A defect pair of zinc at the aluminum position and an interstitial hydrogen atom (Zn_Al–Hᵢ) in alpha-Al₂O₃ (space group R3̄c, no. 167) (charge +1, spin 1/2, about C1 symmetry, nucleus: O with 4 Al at 1.88 to 2.04 Å, 2.45 Å from the atom with the most spin) was studied in HSE06, where its a_iso(¹⁷O) equals -22.8 MHz, its uniaxial hyperfine constant b of the oxygen-17 nucleus (A∥ = a + 2b) equals -28.6 MHz, its ¹⁷O quadrupole coupling constant equals -1.23 MHz, its quadrupolar asymmetry parameter η_Q equals 0.87, its local spin population from Voronoi analysis equals 0.165 electrons and its site-projected net spin of s character (PAW sphere) equals 0.004 electrons. A defect pair of magnesium at the silicon position and an interstitial copper atom (Mg_Si–Cuᵢ) in alpha-quartz SiO₂ (space group P3₂21, no. 154) (charge +2, spin 3/2, about C1 symmetry, nucleus: O with 1 Si at 1.63 Å, 1 Cu at 1.85 Å and 1 Mg at 1.92 Å, 3.13 Å from the atom with the most spin) was studied in PBEsol on HSE06 geometries, where its a_iso(¹⁷O) equals -7.72 MHz, its uniaxial hyperfine constant b of the oxygen-17 nucleus (A∥ = a + 2b) equals -5.90 MHz, its ¹⁷O quadrupole coupling constant equals 3.72 MHz and its local spin population from Voronoi analysis equals 0.169 electrons. Within r2SCAN on HSE06 geometries, a defect pair of the oxygen self-interstitial and the oxygen self-interstitial (Oᵢ–Oᵢ) in Hf1 O2 (space group Pca2₁, no. 29) (charge -1, spin 1/2, about C1 symmetry, nucleus: O with 3 Hf at 2.04 to 2.17 Å, 2.51 Å from the atom with the most spin) (remark: this charge is never the stable one; the electron may be partly the host's own; in a test radical the isotropic part was over 25% off the all-electron value) is found to have an a_iso(¹⁷O) of -8.66 MHz and a uniaxial hyperfine constant b of the oxygen-17 nucleus (A∥ = a + 2b) of -6.80 MHz. A defect pair of a substitutional oxygen atom and a substitutional tin atom (O_C–Sn_C) in diamond (C) (charge +1, spin 1/2, about Cs symmetry, nucleus: O with 2 C at 1.45 Å and 1 Sn at 1.88 Å, part of the defect, 2.09 Å from the atom with the most spin) was studied in PBEsol on HSE06 geometries, where its a_iso(¹⁷O) equals -245 MHz, its uniaxial hyperfine constant b of the oxygen-17 nucleus (A∥ = a + 2b) equals -10.2 MHz, its ¹⁷O quadrupole coupling constant equals -10.0 MHz and its local spin population from Voronoi analysis equals 0.087 electrons. Within DD-PBE0 on HSE06 geometries, a defect pair of fluorine at the oxygen position and strontium at the zirconium position (F_O–Sr_Zr) in monoclinic ZrO₂ (charge 0, spin 1/2, on the O site with 3 Zr at a mean 2.09 Å, about C1 symmetry, nucleus: O with 1 O at 2.09 Å and 4 Zr at 2.21 to 2.44 Å, 2.09 Å from the atom with the most spin) (remark: this charge is never the stable one) is found to have an a_iso(¹⁷O) of -74.4 MHz, a uniaxial hyperfine constant b of the oxygen-17 nucleus (A∥ = a + 2b) of -67.1 MHz, a ¹⁷O quadrupole coupling constant of -6.38 MHz and a local spin population from Voronoi analysis of 0.414 electrons. Within DD-PBE0 on HSE06 geometries, a defect pair of aluminum at the hafnium position and an interstitial hydrogen atom (Al_Hf–Hᵢ) in Hf1 O4 Zr1 (space group Pc, no. 7) (polar orthorhombic phase, Hf and Zr in alternate (001) planes, charge -1, spin 1/2, about C1 symmetry, nucleus: O with 2 Hf at 2.03 to 2.16 Å and 1 Zr at 2.12 Å, 3.52 Å from the atom with the most spin) (remark: this charge is never the stable one) is found to have an a_iso(¹⁷O) of -20.1 MHz, a uniaxial hyperfine constant b of the oxygen-17 nucleus (A∥ = a + 2b) of -3.13 MHz, a ¹⁷O quadrupole coupling constant of 1.70 MHz and a local spin population from Voronoi analysis of 0.047 electrons. Within r2SCAN on HSE06 geometries, a defect pair of fluorine at the oxygen position and lithium at the gallium position (F_O–Li_Ga) in monoclinic Ga₂O₃ (charge 0, spin 1/2, on the Ga site with 4 O at a mean 1.84 Å and the O site with 3 Ga at a mean 1.91 Å, about C1 symmetry, nucleus: O with 3 Ga at 1.85 to 1.99 Å, 2.54 Å from the atom with the most spin) (remark: in a test radical the isotropic part was over 25% off the all-electron value) is found to have an a_iso(¹⁷O) of -35.4 MHz and a uniaxial hyperfine constant b of the oxygen-17 nucleus (A∥ = a + 2b) of -26.0 MHz. Within HSE06, titanium at the magnesium position (Ti_Mg) in rock salt MgO (charge +1, spin 1/2, about D4h symmetry, nucleus: O with 1 Ti at 2.01 Å and 5 Mg at 2.14 to 2.21 Å, 2.01 Å from the atom with the most spin, mean of 2 alike) is found to have an a_iso(¹⁷O) of 2.21 MHz, a uniaxial hyperfine constant b of the oxygen-17 nucleus (A∥ = a + 2b) of -0.37 MHz, a ¹⁷O quadrupole coupling constant of -0.17 MHz, a quadrupolar asymmetry parameter η_Q of 0.00, a local spin population from Voronoi analysis of -0.006 electrons and a site-projected net spin of p character (PAW sphere) of -0.010 electrons.